DFT results

Compound	Symmetry	Functional	Remark	Energy of mixing from YNbO4 and ScNbO4 in the I41/a structure [meV/atom]
YScNb2O8	I-4, no. 82	r2SCAN meta-GGA	doubtful: the cell and its end members may not have kept one structure	14.36